Simulation summary

Y6IrO12 [No. 148] / HSE06 / maximum site-projected spin moment 1.752 μ_B